* Nd₂AuP₂O in C2/m: r2SCAN C46 -27.4 GPa
* h-lithium manganese borate: r2SCAN+U C11 207 GPa, C12 76.9 GPa, C13 56.1 GPa, C33 151 GPa, C44 11.8 GPa
* Nb₂Si in Pnma: r2SCAN C11 344 GPa, C12 162 GPa, C13 98.6 GPa, C22 290 GPa, C23 123 GPa, C33 372 GPa
* C₂H₈N₂O₇V₂Zn₂ in P2₁: r2SCAN+U+rVV10 C11 58.4 GPa, C12 38.0 GPa, C13 39.3 GPa, C22 92.9 GPa, C23 27.7 GPa, C33 84.5 GPa
* CaCuGa in Imm2: r2SCAN C11 130 GPa, C12 25.2 GPa, C13 53.1 GPa, C22 113 GPa, C23 34.5 GPa, C33 92.0 GPa
* dihafnium sulfide in P6₃/mmc: r2SCAN C11 213 GPa, C12 91.5 GPa, C13 92.3 GPa, C33 289 GPa, C44 105 GPa
* C₂₂H₃₂N₂NiO₁₀ in P1: r2SCAN+rVV10 C11 42.4 GPa, C12 14.6 GPa, C13 20.4 GPa, C22 21.3 GPa, C23 13.9 GPa, C33 41.2 GPa
* KCuCrF6 in P21/c: r2SCAN+U C11 120 GPa, C12 28.5 GPa, C13 22.7 GPa, C22 77.9 GPa, C23 26.2 GPa, C33 91.9 GPa
* V₂Ru₅P in Pbam: r2SCAN C11 479 GPa, C12 170 GPa, C13 222 GPa, C22 499 GPa, C23 219 GPa, C33 421 GPa
* Ca₂Cr₂O₇ in P-1: r2SCAN+U C24 -1.1 GPa, C25 -5.3 GPa, C26 -19.6 GPa, C34 -5.3 GPa, C35 -2.6 GPa, C36 -10.0 GPa
* Co2RuAlC in P4/mmm: r2SCAN C11 416 GPa, C12 141 GPa, C13 107 GPa, C33 531 GPa, C44 114 GPa, C66 111 GPa
* MgAgAu in Cmcm: r2SCAN C44 36.8 GPa, C55 62.7 GPa, C66 53.1 GPa